A Pd atom occupying a Ge lattice site in zincblende Ge0.5Si0.5 was studied in HSE06 (remark: less sure for a partly filled d or f shell), where its transition level above valence band (+1/0) equals 0.14 eV and its transition level below conduction band (+1/0) equals 0.96 eV.

Within r2SCAN ΔSCF, an Al atom (bonded to 4 O at 1.73 to 1.81 Å; 3.4 Å into the amorphous Al2O3 from the electrode's outer plane) in a stack of amorphous Al2O3 between TaN(001) electrodes (remark: atoms' shifts narrowly missed their lab check; one small model of the interface; the stack has a lower, rebuilt form; the oxide's binding energies are probably too high) is found to have a core-level Al 2p binding energy (from the Fermi level, calibrated to one measured line) of 76.11 eV.

An Au–Fe defect pair (Au(Si)–Fe(i)) in Si (charge 0, spin 3/2, about Cs symmetry, nucleus: Au with 4 Si at 2.33 to 2.47 Å and 1 Fe at 2.56 Å, part of the defect, 2.56 Å from the atom with the most spin) was studied in PBEsol on HSE06 geometries (remark: transition-metal guests' couplings missed their lab check; another electronic state than HSE06's; not a gapped ground state in this method), where its isotropic ¹⁹⁷Au hyperfine coupling a equals 15.2 MHz and its axial ¹⁹⁷Au hyperfine coupling b (A∥ = a + 2b) equals 1.89 MHz.

the gas-phase dissociation Ru(CO)2(tBu-dad) → Ru(CO)2 + tBu-dad (tBu-dad: 1,4-di-tert-butyl-1,4-diazabutadiene) was studied in ωB97M-V//ωB97X-D3(BJ) (remark: not checked against measurements; a ground state's spin is unsure), where its bond dissociation energy at 0 K equals 2.76 eV.

Within G0W0@ωB97X-D3(BJ)//ωB97X-D3(BJ), gaseous GaMe2(NEt2) (name: (diethylamido)dimethylgallium) (remark: not checked against measurements) is found to have a binding energy of occupied level 8 (counted from the highest, with levels of like energy grouped) of 13.9 eV, a binding energy of occupied level 9 (counted from the highest, with levels of like energy grouped) of 13.9 eV, a binding energy of occupied level 10 (counted from the highest, with levels of like energy grouped) of 14.5 eV, a binding energy of occupied level 11 (counted from the highest, with levels of like energy grouped) of 15.7 eV, a binding energy of occupied level 12 (counted from the highest, with levels of like energy grouped) of 16.4 eV and a binding energy of occupied level 13 (counted from the highest, with levels of like energy grouped) of 18.7 eV.

InGaZnO4 (R3m) with Br on 2.78% of the O sites (1.4×10²¹ cm⁻³) (crystal with Ga and Zn in separate layers, periodic array of neutral dopants, site beside 1 Ga and 3 Zn, at the undoped r2SCAN lattice, site symmetry m, no spin-orbit coupling) was studied in LAK on r2SCAN geometries (remark: not checked against measurements), where its Fermi level above the conduction band edge (undoped host with as many electrons in rigid bands) equals 1.309 eV and its density of states at the Fermi level (undoped host with as many electrons in rigid bands) equals 2.1e+21 per eV per cm³.

Within HSE06, a Pd atom occupying an Al lattice site in cubic ordered In0.25Al0.75As in P-43m, no. 215 (an ordered alloy, with the pure elements as reservoirs) (remark: a hybrid suits this metal reservoir poorly; not checked against measurements) is found to have a formation energy with Fermi level in mid gap of 2.12 eV, a most stable charge with Fermi level in mid gap of -1 e, a formation energy with Fermi level at valence band top (charge +1) of 1.94 eV, a formation energy with Fermi level at valence band top (charge 0) of 2.36 eV, a formation energy with Fermi level at valence band top (charge -1) of 3.19 eV and a formation energy with Fermi level at valence band top (charge -2) of 4.71 eV.

Within r2SCAN, F on O's site in amorphous In-Ga oxide (In:Ga = 1:2) (at an O site originally bonded to Ga at 1.86 Å, Ga at 1.87 Å, Ga at 2.06 Å) (remark: a learned potential made the glass; not checked against measurements; one site in one model) is found to have a Fermi level, counted upwards from the conduction band minimum, at which the ion takes two electrons and parts into a neutral O vacancy and a distant ion (charge +1) of 0.95 eV.